Calculated properties

GAM gives CaLu$_2$ZrO$_6$ (space group R3) an E$_f$ of -2.97 eV atom⁻¹.

r2SCAN meta-GGA gives Sn$_3$Pb$_3$STe$_5$ (space group Cm) an E$_f$ of -0.40 eV atom⁻¹.

DFT (PBEsol) gives Ta3CP (space group Cmcm) an E$_f$ of -0.77 eV atom⁻¹.

r2SCAN meta-GGA predicts that HgZn3S3Te (space group P3m1) has an E$_f$ of -0.61 eV atom⁻¹.